[PBEsol] (101) surface of α-cristobalite SiO2 with 4.9 Q³ silanols/nm², band of the O-H stretch of weakly hydrogen-bonded OH bonded to Si (the highest in wavenumber of 3 such; 2 modes per cell) at the reacting site after the step Zr-O-H* + HfCl4 → Zr-O-HfCl3* + HCl (earlier: ZrCl4 binds at O-H and loses Cl as HCl, then H2O replaces the grafted group's Cl with OH, releasing HCl (three times)), 1.6 nm² per periodic cell (remark: not checked against measurements; the product may have lower forms): infrared intensity (per cell, field normal to the surface) = 20 km/mol